hexagonal CoCu(11-20) (space group P-6m2, hexagonal), thickness t = 3.7 Å | PBEsol | DOS near EF (about ±0.2 eV): 1.081 states/eV per atom | spin polarization around the Fermi energy: -70.41 % | largest local magnetic moment (spin contribution): 1.933 μ_B
ZrGa2-type TiAl2 | revPBE | DOS near EF (about ±0.2 eV): 0.444 states/eV per atom
orthorhombic Ni2SiGe(010) (space group Pmc2_1, orthorhombic), thickness t = 11.3 Å | PBE | DOS near EF (about ±0.2 eV): 0.518 states/eV per atom
tetragonal ZrTiC2 (space group P4/mmm, tetragonal) | LDA | DOS near EF (about ±0.2 eV): 0.162 states/eV per atom | average Fermi velocity: 4.935 10⁵ m/s
trigonal AgCrTe2(11-20) (space group P-3m1, trigonal), thickness t = 8.3 Å | PBEsol | DOS near EF (about ±0.2 eV): 0.331 states/eV per atom | spin polarization around the Fermi energy: 98.23 % | largest local magnetic moment (spin contribution): 3.193 μ_B
trigonal Ta2VC3 (space group P-3m1, trigonal) | revPBE | DOS near EF (about ±0.2 eV): 0.402 states/eV per atom
trigonal AuCuSn2(10-10) (space group P-3m1, trigonal), thickness t = 11.0 Å | PBEsol (remark: doubtful) | DOS near EF (about ±0.2 eV): 0.436 states/eV per atom
cubic TaCo2Ag(110) (space group Fm-3m, cubic), thickness t = 4.3 Å | PBE (remark: doubtful) | DOS near EF (about ±0.2 eV): 1.010 states/eV per atom